Computed values

| Crystal | Symmetry | System | Theory | Result |
|---|---|---|---|---|
| Sn₂C₃Si₃ | R3m, No. 160 | - | LDA | density of states within about 0.2 eV of the Fermi level 0.229 states/eV per atom |
| rock-salt InP | - | +1% biaxial strain in the (110) plane | LDA | density of states within about 0.2 eV of the Fermi level 0.522 states/eV per atom; mean Fermi velocity 7.752 10⁵ m/s; energy relative to the unstrained cell 1.919 meV/atom; mean in-plane stress, positive in tension 1.624 GPa |
| WReS₃Te | P3m1, No. 156 | - | optB86b-vdW | density of states within about 0.2 eV of the Fermi level 0.360 states/eV per atom |
| Zr₂Al | I4/mcm, No. 140 | on the lattice of Zr2Si | LDA | density of states within about 0.2 eV of the Fermi level 1.038 states/eV per atom |